1. ferroelectric orthorhombic HfO₂, substitutional tungsten on the hafnium site, charge 0, spin 1, about C1 symmetry, nucleus: Hf with 7 O at 2.04 to 2.25 Å, 3.51 Å from the atom with the most spin: PBEsol on HSE06 geometries (remark: hardly checked against measurements for such a metal; the electron may be partly the host's own; the isotropic part lacks core polarization) isotropic component of the ¹⁷⁷Hf hyperfine tensor 6.12 MHz, axial part (A∥ − A_iso)/2 of the ¹⁷⁷Hf hyperfine tensor 0.39 MHz